Simulation summary

compound, symmetry, system, method, remark, result
AgInP2Se6, "P-31c, no. 163", Br dopant on a Se site (Br_Se), r2SCAN+rVV10 with HSE06 band edges, -, zero-phonon line for hole capture in charge state 0 0.88 eV; Franck–Condon shift for hole capture at charge 0 0.57 eV; mean phonon energy of the q → q + 1 hole-capture transition with q = 0 9 meV; Huang–Rhys factor (lower bound) for hole capture in the 0 charge state 65.6; classical hole capture barrier (q = 0) 0.04 eV
ordered Hf0.5Zr0.5O2, "Pc, no. 7", "defect pair of a Hf vacancy and an O vacancy (V_Hf–V_O), atomically ordered alloy", HSE, -, (2-/3-) defect level above the top of the valence band 5.00 eV; (2-/3-) defect level below the bottom of the conduction band 0.59 eV
V2NiRh3(1 3 1) slab, "Cmmm, no. 65", "outermost layer V2NiRh3, subsurface V2NiRh3", r²SCAN, -, specific surface energy 2.3 J m⁻²
Ti2Te3(2-1-16) slab, "R-3, no. 148", "outermost layer 3 Te, subsurface Ti", r2SCAN+rVV10, -, specific surface energy 0.6 J m⁻²
ScO2 (scandium dioxide), "C2/m, no. 12", "C dopant on an O site (C_O), crystallographic site 4i, (x, y, z) = (0.4, 0, 0.55)", HSE, -, (2+/1+) defect level above the top of the valence band 0.98 eV; (2+/1+) defect level below the bottom of the conduction band 4.34 eV
NaZn(SO4)F(1 3 0) slab, "C2/c, no. 15", "outermost layer 2 O, subsurface OF", r²SCAN, -, specific surface energy 0.5 J m⁻²
C14 TaFe2(10-10) slab, -, "outermost layer Ta2Fe, subsurface 2 Fe", r²SCAN, -, specific surface energy 2.9 J m⁻²
monoclinic HfO2, P21/c, Ba on Hf's site next to W on Hf's site, HSE, the host may rearrange around Ba_Hf–W_Hf(+2), net spin magnetic moment ms at defect charge +2 2 μ_B